DFT results

At the DFT (PBE) level, CdBeSSe in P3m1, no. 156 shows a C13 of 37.15 GPa, a C33 of 149.1 GPa, a C44 of 22.89 GPa, an isotropic Poisson ratio (VRH) of 0.322, a v_L (polycrystal) of 4.405 km/s and a S-wave velocity of the polycrystalline material of 2.257 km/s.
According to DFT (PBEsol), TaRuNiAl in P4mm, no. 99 has a C13 of 202.1 GPa, a C33 of 252.4 GPa, a C44 of 89.86 GPa, a direction-averaged Drude plasma frequency of 4.556 eV, an in-plane Drude plasma frequency of 4.636 eV and a Drude plasma energy ħω_p along the c axis of 4.392 eV.
At the DFT (PBE) level, Hg3SeTe2 in P3m1 (remark: doubtful) shows a C13 of 23.40 GPa, a C33 of 63.00 GPa and a C44 of 11.39 GPa.
At the r2SCAN+D4 level, CaMg2Bi2 in P-3m1, no. 164 shows a C13 of 20.26 GPa, a C33 of 69.60 GPa, a C44 of 28.02 GPa, an isotropic Poisson ratio (VRH) of 0.226, a v_L (polycrystal) of 3.656 km/s and a S-wave velocity of the polycrystalline material of 2.176 km/s.
At the DFT (PBEsol) level, AlTaC2 in P4/mmm, no. 123 shows a C13 of 137.6 GPa, a C33 of 485.6 GPa, a C44 of 164.6 GPa, an isotropic Poisson ratio (VRH) of 0.230, a v_L (polycrystal) of 7.412 km/s and a S-wave velocity of the polycrystalline material of 4.388 km/s.
According to DFT (r2SCAN), NiRu in P4/mmm (on the lattice of NiFe) has a C13 of 338.4 GPa, a C33 of 505.2 GPa, a C44 of 252.8 GPa, a largest single-site spin moment (m_max) of 0.000 μB, an isotropic Poisson ratio (VRH) of 0.323 and a v_L (polycrystal) of 7.215 km/s.
According to vdW-DF2, Al3P2As in I-4m2, no. 119 has a C13 of 45.71 GPa, a C33 of 107.7 GPa, a C44 of 56.80 GPa, an isotropic Poisson ratio (VRH) of 0.226, an empirically predicted hardness H_V of 6.733 GPa and a v_L (polycrystal) of 6.943 km/s.
At the DFT (PBE) level, AlNbC2 in R-3m, no. 166 shows a C13 of 121.4 GPa, a C33 of 432.2 GPa, a C44 of 81.19 GPa, a direction-averaged Drude plasma frequency of 4.757 eV, an in-plane Drude plasma frequency of 4.877 eV and a Drude plasma energy ħω_p along the c axis of 4.508 eV.
At the DFT (PBEsol) level, L10 PdPt in P4/mmm shows a C13 of 215.8 GPa, a C33 of 306.9 GPa, a C44 of 89.02 GPa, an isotropic Poisson ratio (VRH) of 0.370, a v_L (polycrystal) of 4.495 km/s and a S-wave velocity of the polycrystalline material of 2.041 km/s.
According to DFT (PBEsol), Li2Be2AsSb in P-6m2 has a C13 of 12.23 GPa, a C33 of 37.74 GPa, a C44 of 17.18 GPa, an isotropic Poisson ratio (VRH) of 0.215, a v_L (polycrystal) of 4.833 km/s and a S-wave velocity of the polycrystalline material of 2.913 km/s.
According to DFT (PBEsol), NbTiN2 in P4/mmm, no. 123 (on the lattice of HfTiN2) has a C13 of 105.3 GPa, a C33 of 551.4 GPa, a C44 of 119.9 GPa, an isotropic Poisson ratio (VRH) of 0.252, a v_L (polycrystal) of 8.229 km/s and a S-wave velocity of the polycrystalline material of 4.738 km/s.
At the DFT (PBEsol) level, ordered AlAs0.5Sb0.5 in P-4m2, no. 115 shows a C13 of 46.39 GPa, a C33 of 91.85 GPa, a C44 of 42.20 GPa, an isotropic Poisson ratio (VRH) of 0.272, an empirically predicted hardness H_V of 5.010 GPa and a v_L (polycrystal) of 5.145 km/s.